We ran r²SCAN ΔSCF on r²SCAN+rVV10 geometries on a P atom (bonded to 3 H, and to Zr of the surface) of intact adsorbed PH3 on bare monoclinic ZrO2(-111) (coverage 0.75 per nm²) (remark: its lab check passed, but had no case like this) and found that its binding energy E_b of the phosphorus 2p3/2 level with respect to the vacuum level of the surface without adsorbates (calibrated to one measured line) is 136.51 eV.
When a P atom (in Cl2P; bonded to 2 Cl, and to O of the surface) of reacted PCl3 (split into Cl2P (on Hf and O) and Cl (on Hf)) on hydroxylated (1̄11) surface of monoclinic HfO₂ with 2.3 terminal and 2.3 bridging OH groups per nm² (surface coverage 0.76 nm⁻²) is calculated with r²SCAN ΔSCF on r²SCAN+rVV10 geometries (remark: its lab check passed, but had no case like this; other products may be lower), the binding energy E_b of the phosphorus 2p3/2 level with respect to the vacuum level of the surface without adsorbates (calibrated to one measured line) is 137.87 eV.